Rb2Ga2O(PO4)2 [P-1] by DFT-r2SCAN → Rb 4p PDOS per atom integrated over occupied states 6.0, centroid of the occupied Rb 4p PDOS (E_VBM = 0) -8.30 eV, Ga 4s PDOS per atom integrated over occupied states 0.5, centroid of the occupied Ga 4s PDOS (E_VBM = 0) -6.71 eV, Ga 4p PDOS per atom integrated over occupied states 0.8, centroid of the occupied Ga 4p PDOS (E_VBM = 0) -4.19 eV
GdMn2O5Ra [P4/mmm] by r2SCAN+U → O 2p PDOS per atom integrated over occupied states 5.1, mean energy of the filled oxygen 2p states measured from the Fermi level -3.85 eV